First-principles data

Compound & Symmetry & Method & Remark & Formation energy from the elements [eV atom⁻¹] \\
\hline
HgAgAu$_5$Pd$_2$ & Cm, monoclinic & SOGGA & - & -0.1 \\
Ga$_2$SrTe$_4$ & Cccm, orthorhombic & DFT (PBEsol) & - & -0.7 \\
BaSbAsP & C2, monoclinic & LAK & doubtful: it includes the strain energy of another functional's geometry & -0.7 \\
Cs$_5$HBr$_4$ & I4/mmm, tetragonal & r2SCAN meta-GGA & - & -1.7 \\
Cr$_6$N$_2$AsP & I$\bar{4}$2m, tetragonal & PET-OMat-S (machine-learned potential) & - & -0.4 \\
MgZnGe2P4 & I-4 & DFT (PBEsol) & - & -0.2 \\
Pt2ZnAu & C2/c & r2SCAN+SOC & - & -0.2 \\
Hf$_2$VSe$_4$S$_2$ & C2/m, monoclinic & rVV10 & - & -1.1 \\
Ti5Al & Cmmm & PET-MAD-S 1.6 (machine-learned potential) & - & -0.2 \\
GaLa$_2$N$_3$ & C2/c, monoclinic & r2SCAN meta-GGA & - & -1.3 \\
LaFe2Si & R-3m & HSE06 hybrid DFT & doubtful: it includes the strain energy of another functional's geometry & -0.2 \\
pyrochlore yttrium iridate & - & SevenNet-l3i5 (machine-learned potential) & - & -2.1 \\
Co$_6$W$_7$ & R$\bar{3}$m, rhombohedral & HSE06 hybrid DFT & doubtful: it includes the strain energy of another functional's geometry & 0.4 \\
Hf4ZrTiN4O6 & Cm & DFT-LDA & doubtful: it includes the strain energy of another functional's geometry & -3.1 \\
hafnium germanate & I4$_1$/amd, tetragonal & revTPSS & - & -2.6 \\
ordered HgSe$_{0.125}$Te$_{0.875}$ & P$\bar{4}$2m, tetragonal & r2SCAN meta-GGA & - & -0.2 \\
Hf$_2$AgCu$_3$P$_4$ & Cm, monoclinic & HSE06 hybrid DFT & doubtful: it includes the strain energy of another functional's geometry & -0.6 \\
Ti$_2$HfC$_2$N & I4mm, tetragonal & r2SCAN+SOC & - & -1.3 \\
Au$_4$LaBa & P6/mmm, hexagonal & MACE-MPA-0 (machine-learned potential) & - & -0.8 \\
Nb$_3$C$_2$ & R$\bar{3}$c, rhombohedral & PET-OMat-S (machine-learned potential) & - & -0.5 \\
ordered Hf$_{0.5}$Zr$_{0.5}$O$_2$ & Pmn2$_1$, orthorhombic & rMS-RPBEl & doubtful: it includes the strain energy of another functional's geometry & -3.2 \\
ordered AlAs$_{0.75}$Sb$_{0.25}$ & Cm, monoclinic & PET-OMAD-S+D3(BJ) (machine-learned potential) & - & -0.3 \\
Ba4Ag8SnBiAs6 & I-42m & optPBE-vdW & doubtful: it includes the strain energy of another functional's geometry & -0.5 \\
GaNi$_6$Mn & P$\bar{6}$m2, hexagonal & rev-vdW-DF2 & doubtful: it includes the strain energy of another functional's geometry & -0.2 \\
Ru$_6$La$_2$BaSb$_6$ & Fmmm, orthorhombic & DFT (PBEsol) & doubtful: it relaxed to a cell whose proportions differ from the given one's by over 8% & -0.4 \\
SbVS$_4$ & P2/m, monoclinic & DFT-LDA & doubtful: it includes the strain energy of another functional's geometry & -0.6 \\
Rb4KF5 & I4/m & r2SCAN meta-GGA & - & -2.9 \\
Mg$_4$SiGe$_3$P$_2$As$_6$ & P1, triclinic & r2SCAN meta-GGA & - & -0.4 \\
Ba2Al3GaO8 & P3 & HSE06 hybrid DFT & - & -2.9 \\
AgCuCo$_6$ & Pmm2, orthorhombic & WC & doubtful: it includes the strain energy of another functional's geometry & 0.2 \\
Ga$_2$In$_3$Al$_3$P$_2$As$_6$ & Cm, monoclinic & PBEsol+D3 & doubtful: it includes the strain energy of another functional's geometry & -0.3 \\
K$_2$SiAsP & Ima2, orthorhombic & revTPSS & - & -0.5 \\